{"formula": "aminated (001) surface of monoclinic HfO₂ with 3.8 bridging NH₂ and 3.8 bridging OH groups per nm²", "case": "surface Hf atom (bonded to 5 O and N, and to N of the adsorbate; 1.2 Å below the adsorbate-free surface's top heavy atom) beside reacted Sn(NMe2)4 (turned into C8H25N4Sn (with H from the slab, on Hf and N)), surface concentration Γ = 0.95 nm⁻²", "xc": "PBEsol ΔSCF on r2SCAN+rVV10 geometries", "remark": "its lab check passed, but had no case like this; the surface is metastable, as it has a lower form; other products may be lower; less sure for a transition metal in a compound", "Hf 4f7/2 chemical shift referenced to the substrate's own Hf 4f7/2 line [eV]": -0.08}